melt-quenched amorphous InGaZnO4 (quench rate 3 K/ps), O atom (bonded to 2 In and 1 Ga at 1.88 to 2.19 Å), quenched structure 7, no defects by r2SCAN meta-GGA (remark: such values missed their lab check; a learned potential made the glass; the sign means little, as η is near 1) -> quadrupole coupling C_Q of ¹⁷O -5.30 MHz, field-gradient asymmetry η 0.95